The Ca-Mg pair (Ca_La–Mg_Al) in rhombohedral AlLaO3 [#167] (lowest-energy configuration for each charge state) was studied in DD-r2SCAN (remark: rough, as the host's stress is far from linear; the pair may not be bound; not checked against measurements), where its lowest principal value of the elastic dipole (positive if it expands the crystal) (charge -2, Fermi level at the valence band top) equals 7.3 eV, its middle principal value of the elastic dipole (positive if it expands the crystal) (charge -2, Fermi level at the valence band top) equals 7.7 eV and its highest principal value of the elastic dipole (positive if it expands the crystal) (charge -2, Fermi level at the valence band top) equals 7.7 eV.
the gas-phase ligand exchange Cu(acac)2 + SiH(CH3)3 → CuH(acac) + Si(CH3)3(OC(CH3)(CHC(CH3)(O))) (acac: acetylacetonate) was studied in transition-state theory with Eckart tunneling on r2SCAN-D4//ωB97X-D3(BJ) (remark: not checked against measurements), where its log10 of the rate constant in cm³ molecule⁻¹ s⁻¹ (100 °C, high-pressure limit) equals -28.5, its log10 of the rate constant in cm³ molecule⁻¹ s⁻¹ (200 °C, high-pressure limit) equals -25.7, its log10 of the rate constant in cm³ molecule⁻¹ s⁻¹ (300 °C, high-pressure limit) equals -23.9 and its log10 of the rate constant in cm³ molecule⁻¹ s⁻¹ (400 °C, high-pressure limit) equals -22.6.
The band of the O-H stretch of hydrogen-bonded OH bonded to Si (2 modes per cell) at the reacting site before the step O-Hf(C5H5)(OH)2* + H2O → O-Hf(OH)3* + CpH (earlier: HfCp(NMe2)3 binds at O-H and loses NMe2 as HNMe2, then H2O replaces the grafted group's NMe2 with OH, releasing HNMe2 (twice)) on (101)-oriented alpha-cristobalite SiO2 with 4.9 Q3 Si-OH surface sites per nm² (lateral cell size 1.6 nm²) was studied in PBEsol, where its mean length of the stretching bonds equals 1.004 Å.
An O atom (bonded to 3 In; 3.99 Å from the defect) at an O vacancy holding one H (charge -1; as H on metal; the missing O was bonded to 3 In; nearest metals In at 1.8 Å, In at 2.1 Å, In at 2.7 Å, In at 3.5 Å and In at 3.6 Å) in indium zinc oxide (amorphous, 2 In per 1 Zn) was studied in HSE06 on r2SCAN geometries (remark: such values missed their lab check; a learned potential made the glass; it may ionize in a larger cell; metals trap two of the electrons, and in HSE06 such forms are almost never as stable as charge +1), where its quadrupole coupling C_Q of ¹⁷O equals 3.87 MHz.
Within r2SCAN+rVV10, a 5-layer stack of H-MoTe2 in AbA BcB AbA BcB CaC stacking (site letters run upward through the stack, cations lowercase and anions uppercase) (remark: not checked against measurements) is found to have a mean electrostatic potential at layer 5's atoms minus layer 4's (from the bottom) of -57.7 mV and an electron transfer upward from layer 4 to layer 5 of 1.64 ×10¹² cm⁻².
Within LAK on r2SCAN geometries, an O atom (bonded to 1 Ga and 3 Zn at 1.92 to 2.03 Å) in gallium zinc oxide (amorphous, 1 Ga per 2 Zn) (quenched structure 5, no defects) (remark: such values missed their lab check; a learned potential made the glass) is found to have a quadrupole coupling C_Q of ¹⁷O of 1.73 MHz.
Within PBEsol ΔSCF on r2SCAN+rVV10 geometries, a C atom (in C2H3O2; bonded to 3 H and C) of reacted acetic acid (split into C2H3O2 (on Ti) and H (on O)) on pristine rutile TiO2(110) (adsorbed at a surface density of 0.87 × 10¹⁴ per cm²) (remark: other products may be lower) is found to have a core-level C 1s binding energy (from the vacuum level of the adsorbate-free surface, calibrated to one measured line) of 291.15 eV.
Within RPBE on r2SCAN geometries, Cd interstitial migration in CTa2 [#164] (remark: not checked against measurements) is found to have a migration barrier (within the (001) plane) of 3.29 eV, a upper bound on the migration barrier (in all three dimensions) of 3.84 eV, a solution energy at the highest saddle (against bulk Cd) of 11.80 eV, an energy of the true interstitial above the lowest form, where it takes a host atom's site of 0.49 eV and a migration barrier as a true interstitial, never resting on a host atom's site of 2.94 eV.
One impact of a neutral 50 eV Ar atom on rearranged form of amorphous Al2O3 with F (incident along the normal, aimed at a point 0.1 Å from the highest Al atom, on a line that passes 0.84 Å from F 1.3 Å above the top and 0.10 Å from Al at the top, slab at 0 K, depths below the host's highest atom, negative above it) was studied in r2SCAN molecular dynamics (remark: one trajectory, not a mean; a learned potential made the glass), where its kinetic energy of the slab (at 0.8 fs) equals 0.00 eV, its kinetic energy of the slab (at 5 fs) equals 0.00 eV, its kinetic energy of the slab (at 9.2 fs) equals 0.03 eV, its kinetic energy of the slab (at 13.4 fs) equals 1.42 eV, its kinetic energy of the slab (at 19 fs) equals 14.98 eV and its kinetic energy of the slab (at 25.6 fs) equals 25.12 eV.
SiH3Cl on Ni/Si-terminated NiSi(111) at an initial Ni adatom coverage of 7.8 × 10¹⁴ cm⁻² (simulation cell of 1.16 nm² in the surface plane) was studied in optB88-vdW//rev-vdW-DF2 (remark: the same calculation in rev-vdW-DF2 missed its lab check on clean surfaces; an adsorbed state may be short-lived; it may split as it lands), where its adsorption energy (negative if bound) equals -1.33 eV.
the reaction CH3C(O)CHC(CH2)O* → CH3C(O)CHCCH2* + O* on Si-terminated IrSi(011) (axes b < a < c) precovered with 2.5 OH per nm² (simulation cell of 1.57 nm² in the surface plane) was studied in RPBE//rev-vdW-DF2 (remark: not checked against measurements), where its reaction energy (each species adsorbed separately) equals 0.83 eV.
Within r2SCAN ΔSCF on HSE06 geometries, an O atom (bonded to 1 Si at 1.60 Å and 1 In at 2.08 Å with an angle of 135°; 2.4 Å from the defect's centre; 0.7 Å into the amorphous SiO2 from the interface) at interstitial H (charge +1; 0.6 Å into the amorphous InGaZnO4 from the interface) in a stack of bilayer model 2 of a-SiO2 on top of a-InGaZnO4 (remark: atoms' shifts narrowly missed their lab check; one small model of the interface; atoms move off their sites) is found to have a core-level O 1s binding-energy shift (relative to the same atom without the defect) of 1.00 eV.
Within PBEsol ΔSCF on r2SCAN+rVV10 geometries, a C atom (bonded to 3 H and C; one of 2 alike) of intact adsorbed AlMe2(OiPr) on bare (0001) face of beta-Si3N4 (adsorbed at a surface density of 0.67 × 10¹⁴ per cm²) (remark: not checked against measurements; the surface is metastable, as it has a lower form; at best metastable, as a reacted form is lower) is found to have a core-level C 1s binding-energy shift (relative to C bonded to 3 H and C in gaseous AlMe2(OiPr)) of 0.72 eV.
Cr on Al's site in wurtzite AlN [P63mc] (net spin 4 μB at charge -1 and 5 μB at charge -2) was studied in r2SCAN + one-dimensional multiphonon theory with HSE06 coupling (remark: such values missed their lab check badly, and real capture can be far faster), where its direct multiphonon capture cross-section at 300 K (electron capture at charge -1) equals 4.6e-18 cm².
HfCp(NMe2)3 adsorbed on bare θ-TaN(0001), ending in Ta (non-dissociative adsorption, θ = 1.12 nm⁻²) was studied in vdW-DF2 (remark: partly dissociated, with a bond stretched by over 18%; the surface is metastable, as it has a lower form), where its shortest bond from adsorbate Hf to surface Ta equals 3.11 Å.
Within HISS, an As dangling bond (backed by one Al, one Ga and one In) near the interface of Al2O3 on As-terminated In0.5Ga0.5As(001) (1.0 Å into the In0.5Ga0.5As from interface 2, the lower As-terminated (001) face of In0.5Ga0.5As against Al2O3, total charge 0, reaction: As-H + HCl → As-Cl + H2) (remark: one path at one site in one model; an end point may not be fully relaxed; more than one step, with one saddle converged; the path dips below its end; not checked against measurements) is found to have a reverse barrier of 0.73 eV.